First-principles data

crystal	system	theory	remark	result
gas-phase reaction Bi(OtBu)3 + NH3 → Bi(NH2)(OtBu)2 + tBuOH	-	r2SCAN-D4//PBE0-D3(BJ)	not checked against measurements; the barrier from the reactants' complex may be much higher	Δ‡H (one step, 298 K, from separated reactants) 51.0 kJ/mol
gas-phase reaction Cr(acac)3 + H2O → Cr(OH)(acac)2 + Hacac	acac: acetylacetonato	ωB97M-V//PBE0-D3(BJ)	not checked against measurements; the saddle lies below the separated products; the barrier from the reactants' complex may be much higher	Δ‡H (one step, 298 K, from separated reactants) 92.1 kJ/mol; Gibbs free energy of activation at 298 K and 1 bar (one step, relative to separated reactants) 133 kJ/mol; Gibbs free energy of activation at 500 K and 1 bar (one step, relative to separated reactants) 161 kJ/mol; Gibbs free energy of activation at 700 K and 1 bar (one step, relative to separated reactants) 189 kJ/mol
gas-phase reaction Nb(NEtMe)5 + NH3 → Nb(NH2)(NEtMe)4 + HNEtMe	-	ωB97M(2)//PBE0-D3(BJ)	not checked against measurements; the barrier from the reactants' complex may be much higher	Δ‡H (one step, 298 K, from separated reactants) 30.4 kJ/mol
the gas-phase reaction La(OiPr)3 + NH3 → La(NH2)(OiPr)2 + iPrOH	-	PBE0-D3(BJ)	not checked against measurements; the saddle lies below the separated products; the reactants first form a complex; the barrier from the reactants' complex may be much higher	Δ‡H (one step, 298 K, from separated reactants) -9.5 kJ/mol; entropy change from separated reactants to the transition state of one step (298 K, 1 bar) -156 J/(mol K)
gas-phase reaction RuBr3 + NH3 → RuBr2(NH2) + HBr	-	ωB97M(2)//PBE0-D3(BJ)	not checked against measurements; the products need a change of spin; the barrier from the reactants' complex may be much higher	Δ‡H (one step, 298 K, from separated reactants) 56.3 kJ/mol
gas-phase reaction MoOCl4 + NH3 → MoOCl3(NH2) + HCl	-	ωB97M(2)//ωB97M-V	not checked against measurements; the barrier from the reactants' complex may be much higher	Δ‡H (one step, 298 K, from separated reactants) 62.6 kJ/mol
gas-phase reaction Ti(OtBu)4 + NH3 → Ti(NH2)(OtBu)3 + tBuOH	-	ωB97M(2)//PBE0-D3(BJ)	not checked against measurements; the saddle lies below the separated products; the barrier from the reactants' complex may be much higher	Δ‡H (one step, 298 K, from separated reactants) 67.0 kJ/mol
gas-phase metathesis of SiCl(CH₃)₃ with SiH₃N(CH₃)₂ yielding SiCl(CH₃)₂(N(CH₃)₂) and SiH₃CH₃	-	r2SCAN-D4//ωB97X-D3(BJ)	not checked against measurements	activation enthalpy at 298 K relative to the separated reactants on the singlet surface 172.9 kJ/mol
vapor-phase reaction between the acetylacetonato complex Rh(acac) and CH₄ yielding RhH(acac)(CH₃)	acac: acetylacetonate	PW6B95-D3(BJ)//ωB97X-D3(BJ)	the same calculation in ωB97M-V missed its lab check on activation energies; a ground state's spin is unsure	activation enthalpy at 298 K relative to the separated reactants on the triplet surface 27.5 kJ/mol
the gas-phase reaction Al(C2H5)2(EtCp) → AlH(C2H5)(EtCp) + C2H4	-	PBE0-D3(BJ)	the same calculation in ωB97M-V missed its lab check on main-group barriers	activation enthalpy of an individual reaction step at 298 K 156.8 kJ/mol; transition-state entropy relative to reactants at 298 K and 1 bar, one step -3 J/(mol K)
the gas-phase reaction SnBr4 + NH3 → SnBr3(NH2) + HBr	-	CCSD(T)//PBE0-D3(BJ)	not checked against measurements; the saddle lies below the separated products; the barrier from the reactants' complex may be much higher	Δ‡H (one step, 298 K, from separated reactants) 71.1 kJ/mol
the gas-phase reaction CoCp2 → Co + [CH]1[CH][CH][CH]([CH]2[CH][CH][CH][CH]2)[CH]1	-	ωB97M(2)//PBE0-D3(BJ)	the same calculation in ωB97M-V missed its lab check on main-group barriers; the saddle lies below the separated products; a ground state's spin is unsure; a bond opens before this saddle, over an unknown barrier; the products need a change of spin	activation enthalpy of an individual reaction step at 298 K 316.9 kJ/mol
gas-phase reaction IrBr3 + NH3 → IrBr2(NH2) + HBr	-	CCSD(T)//PBE0-D3(BJ)	not checked against measurements; a ground state's spin is unsure; the program warned about an electronic state; the products need a change of spin; the barrier from the reactants' complex may be much higher	Δ‡H (one step, 298 K, from separated reactants) -3.7 kJ/mol
gas-phase reaction PbEt2 → PbHEt + C2H4	-	ωB97M(2)//PBE0-D3(BJ)	not checked against measurements; the saddle lies below the separated products	single-step barrier height in enthalpy at 298 K 99.1 kJ/mol
bimolecular gas-phase exchange MoF₆ + SiH₂Cl₂ → MoHF₅ + SiHCl₂F	-	PBE0-D3(BJ)//ωB97X-D3(BJ)	not checked against measurements	activation enthalpy at 298 K relative to the separated reactants on the singlet surface 79.5 kJ/mol
gas-phase reaction Ga(OtBu)3 + H2O → Ga(OH)(OtBu)2 + tBuOH	-	ωB97M(2)//PBE0-D3(BJ)	not checked against measurements; the saddle lies below the separated products; the reactants first form a complex; the barrier from the reactants' complex may be much higher	Δ‡H (one step, 298 K, from separated reactants) -31.0 kJ/mol